compound & symmetry & system & functional & remark & result \\
\hline
clean (110) surface of molybdenum & - & reaction Mo(MeCp)(CO)2(NO) → O* + C8H7MoNO2* (Mo(MeCp)(CO)2(NO) = dicarbonyl(methylcyclopentadienyl)(nitrosyl)molybdenum), slab cell with a surface area of 1.12 nm² & RPBE//r2SCAN+rVV10 & not checked against measurements & ΔE_rxn (separated reactants → adsorbed products, surface annealed) -7.09 eV \\
a-Ta₂O₅ with a surface OH coverage of 4.7 per nm² & - & reaction O-H* + Si(nPr)(OMe)3 → O-Si(nPr)(OMe)2* + MeOH (Si(nPr)(OMe)3 = trimethoxy(propyl)silane), slab cell with a surface area of 1.27 nm² & rev-vdW-DF2//r2SCAN+rVV10 & r2SCAN+rVV10 missed its lab check on barriers; one patch of a glass that a learned potential made; the saddle may be that of another motion; the slab has a lower form & reaction barrier from the adsorbed state 0.99 eV; E_TS relative to the separated reactants -0.34 eV \\
single Ru adatom on a (1×1) Pt bilayer on Ru(0001) & - & - & r2SCAN+rVV10 & this method missed its lab check on metal adatoms; the adatom is metastable, as it's lower once it enters or rearranges the surface; the added element's arrangement is assumed & adsorption energy relative to the free atom (negative = bound) -4.547 eV \\
hydroxylated m-HfO₂(1̄11) with 2.3 terminal and 2.3 bridging OH groups per nm² & - & reaction O-H* + Hf(MeCp)2Me(OMe) → O-Hf(MeCp)2(OMe)* + CH4 (first ligand exchange), lateral cell area of 1.31 nm² & ωB97M-V//r2SCAN+rVV10 & not checked against measurements & adsorption energy of the reactant before it reacts (negative values mean binding) -1.67 eV; ΔE_rxn from the separated reactants to the separated products, at the most favourable site found -3.52 eV \\
aqueous cleavage of the Si-O bond of SiF3-OB(OH)3⁻ (a cluster model of borosilicate glass) by water & - & 3 additional explicit water molecules, pure water, associative mechanism & LC-ωPBE-D3(BJ)/SMD//B3LYP-D4 & this method missed its lab check; the change with temperature is unreliable; rough, as its top isn't a saddle & log10 of the Eyring rate constant per bond (s⁻¹) in pure water at 80 °C 6.9; log10 of the Eyring rate constant per bond (s⁻¹) in pure water at 160 °C 6.3 \\
Nb(NtBu)(NEt2)3 adsorbed on α-cristobalite SiO2(101) with 4.9 single silanols per nm² & - & molecular adsorbate, areal density 0.61 nm⁻² & r2SCAN+rVV10 & at best metastable, as a reacted form is lower in r2SCAN+rVV10 & net QTAIM charge of the adsorbate 0.13 e; vacuum level shift ΔE_vac due to adsorption -0.57 eV \\
an extra Mo atom in organosilicate glass (SiCOH) with two methyl groups to three Si & - & Fermi level at mid-gap & DD-PBE0 on r2SCAN geometries & not checked against measurements; the glass is a bond-switching model; a higher charge may be more stable & charge state with the lowest formation energy 1 e \\
indium gallium oxide (amorphous, 1 In per 1 Ga) & - & H atom (neighbours In at 1.83 Å (which has 5 O); nearest O at 2.53 and 2.68 Å) at interstitial H (charge -1; as H on metal; nearest metals In at 1.8 Å, Ga at 2.3 Å, Ga at 2.9 Å, In at 3.0 Å and Ga at 3.2 Å) & r²SCAN & such values missed their lab check, which had only other elements; a learned potential made the glass; usually not the lowest form at this charge & electric quadrupole coupling constant C_Q of the ²H nucleus 0.042 MHz; η_Q 0.17 \\
tetragonal (P42/nmc) Hf0.5Zr0.5O2 with La on 12.5% of the cation sites, Ge on 6.25% of the cation sites and compensating vacancies on 3.12% of the O sites & - & stress-free, one quasi-random Hf13Zr13La4Ge2O62 cell & r2SCAN+rVV10 & not checked against measurements; the tetragonal cell is distorted, and is tetragonal only on average & shortest pseudocubic lattice parameter 5.124 Å; pseudocubic lattice parameter b_pc, with a_pc ≤ b_pc ≤ c_pc 5.172 Å; largest of the three pseudocubic cell lengths 5.207 Å \\
clean (111) surface of copper & - & tetrakis(tert-butoxo)hafnium adsorbed on a full inhibitor layer of acetylacetone (enol) (bound by Hacac → C5H7O2* + ½ H2; 2.7 per nm²), less one molecule per cell,, slab cell with a surface area of 1.48 nm² & r2SCAN+rVV10 & not checked against measurements; the inhibitors move aside, over an unknown barrier & molecular E_ads, negative for exothermic adsorption -1.06 eV \\
hexagonal lanthanum oxide & P3̄m1, #164 & complex formed by an O monovacancy and an O monovacancy, charge -2, spin 1, on the O site with 6 La at a mean 2.73 Å and the O site with 4 La at a mean 2.39 Å, about Cs symmetry, nucleus: La with 7 O at 2.35 to 2.80 Å, 5.36 Å from the atom with the most spin, mean of 2 alike & HSE06 & hardly checked against measurements for such a metal; the orbital term is left out, and may be large; the isotropic part lacks core polarization & smallest-magnitude principal value of the ¹³⁹La hyperfine tensor -6.20 MHz; ¹³⁹La A-tensor principal component (intermediate in magnitude) -8.12 MHz; largest-magnitude principal value of the ¹³⁹La hyperfine tensor -8.51 MHz \\
amorphous In2O3 & - & O atom (bonded to 4 In at 2.10 to 2.32 Å) (the higher in coupling of 2 such), defect-free, quenched sample 3 & r²SCAN & such values missed their lab check; a learned potential made the glass & C_Q(¹⁷O) 2.03 MHz; η_Q 0.14 \\
the aqueous cleavage of the Si-Ge bond of SiHF2-GeH3 (a cluster model of SiGe) by HF2⁻ & - & 3 further explicit waters, etchant at 1 mol/L, associative path & PBE0-D3(BJ)/SMD//B3LYP-D4 & this method missed its lab check; ωB97M-V's barriers for Ge and SiGe are far above those from measured etch rates & Gibbs free energy of activation ΔG‡ at 25 °C for the greatest climb from the reactants or any previously reached minimum 40.7 kJ/mol; base-10 logarithm of the per-bond Eyring rate in s⁻¹ at 25 °C and an etchant concentration of 1 mol L⁻¹ 5.7 \\
amorphous In-Ga-Zn-O (In:Ga:Zn = 1:1:4) & - & O atom (bonded to 1 In and 3 Zn; 3.00 Å from the defect) at interstitial H (charge -1; as H on metal; nearest metals Zn at 1.7 Å, In at 1.8 Å, Zn at 2.6 Å, Ga at 3.2 Å and Zn at 3.2 Å) & r²SCAN & not checked against measurements; a learned potential made the glass; usually not the lowest form at this charge; without the cell's charged background, about 0.2 eV higher per unit of positive charge; with the core hole its sign may differ & initial-state O 1s core-level binding energy shift relative to the O average in the defect-free film -0.23 eV; change in the atom's initial-state O 1s binding energy on introducing the defect 0.16 eV \\
amorphous In-Ga-Zn-O (In:Ga:Zn = 1:2:1) & - & O atom (neighbours Ga at 1.86 Å (which has 5 O), In at 2.08 Å (5 O), In at 2.08 Å (5 O)), defect-free, melt-quenched sample 2 & r2SCAN ΔSCF & not checked against measurements; a learned potential made the glass & XPS chemical shift ΔE_b of the O 1s level relative to its mean in the defect-free film -0.39 eV \\
tetragonal P42/nmc ZrO₂ with Sr substituting 3.12% of the cation sites and charge-compensating vacancies on 1.56% of the O sites & - & Zr₃₁SrO₆₃ SQS supercell, one configuration, matched to the polar phase's (001) plane at -1% biaxial strain, own lowest-energy orientation & r2SCAN+rVV10 & this method missed its lab check & direction-averaged clamped-strain static permittivity 47.0; clamped out-of-plane static dielectric constant with the c axis lying in the film plane 63.3; lowest eigenvalue of the clamped static dielectric tensor 21.0; middle principal static relative permittivity at fixed strain 51.0; maximum principal value of the clamped static dielectric tensor (constant strain) 69.1 \\
bare α-Al2O3(0001) & - & ordered monolayer of the carboxylic acid C12H22O2 (R-COOH → RCOO* + H*, R = undec-10-enyl, H* on a surface anion), 3.41 molecules per nm², 2 per cell & rev-vdW-DF2 & not checked against measurements & monolayer formation energy per molecule from the uncoated substrate and the vapor (negative values favorable) -3.08 eV; monolayer formation energy per unit area from the uncoated surface and the gas (negative if favourable) -10.5 eV/nm² \\
reaction intermediate along the gas-phase insertion pathway from SiH₂Cl₂ and SiH₂ to SiH₃SiHCl₂ & - & spin singlet, new bonds made and old ones not yet broken, off-path & PBE0-D3(BJ)//ωB97X-D3(BJ) & not checked against measurements & enthalpy minus the summed enthalpies of the isolated reactants, all at 298 K -102.4 kJ/mol \\
β-silicon nitride & - & Ir interstitial, lowest formation energy configuration for each q & HSE06 & the supercell may bias an open shell's anisotropy; not checked against measurements & ΔE^f (q = 0, hydrostatic, ΔV/V_0 = -1.5%) 105 meV; ΔE^f (q = 0, hydrostatic, ΔV/V_0 = +1.5%) -106 meV; change in defect formation energy at -2% biaxial strain in the (001) plane for charge state 0 141 meV; change in defect formation energy at +2% biaxial strain in the (001) plane for charge state 0 -137 meV; change in defect formation energy at -1% strain under uniaxial stress along [100] for charge state 0, most favorable orientation 3 meV; change in defect formation energy at +1% strain under uniaxial stress along [100] for charge state 0, most favorable orientation -29 meV \\
gas-phase adduct of RhCl(PF₃)₂ with SiH₂Cl₂ preceding the silylation step that forms Rh(SiHCl₂)(PF₃)₂ and HCl & - & multiplicity: singlet & ωB97X-D3(BJ) & - & r(H–Cl) for the bond made in the reaction 2.84 Å; Mayer bond order of the new H–Cl bond made by the reaction 0.00 \\
Cu₄RbS₃ & P4/mmm, #123 & r2SCAN-relaxed structure & HSE06 + Boltzmann transport with a constant mean free path & the same calculation in r2SCAN missed its lab check; so anisotropic that a polycrystal's value can lie far from the mean & Hall carrier concentration n_H at 295 K (from the magnitude of the mean R_H) 0.654 ×10²² cm⁻³; ratio of Hall mobility to mean free path (in nm) at 295 K 3.16 cm²/Vs \\
Rh₂Si(102) surface & Pnma, #62 & outer planes as cut: Rh/Rh/Rh/Si at depths of 0.0/0.4/0.9/1.1 Å, axes: 5.5 × 3.9 × 7.4 Å & r2SCAN+rVV10//rev-vdW-DF2 & not checked against measurements & surface formation energy (at mid-range chemical potentials) 2.49 J/m2 \\
CuMg₂ & Fddd, #70 & (010) top surface, current along [100], single crystal, fully diffuse surfaces, axes chosen so that a < b < c & r2SCAN + a Boltzmann size-effect model & not checked against measurements; its bulk resistivity comes from a calculation that missed its lab check & 295 K resistivity of a square nanowire, 5 nm × 5 nm cross-section 25.7 micro-ohm cm; 295 K resistivity of a square nanowire, 10 nm × 10 nm cross-section 15.5 micro-ohm cm; 295 K resistivity of a square nanowire, 20 nm × 20 nm cross-section 10.3 micro-ohm cm \\
wurtzite ZnO & P63mc & Ge on Zn's site, in the growth that favours it most, with chemical potentials relative to the elements of 0 eV for Ge and -0.42 eV for Zn & r2SCAN with HSE06 band edges + a hydrogenic model with r2SCAN's band mass & not checked against measurements & E_f(q = +1, E_F = E_VBM) -1.67 eV; E_f(q = 0, E_F = E_VBM) 0.84 eV \\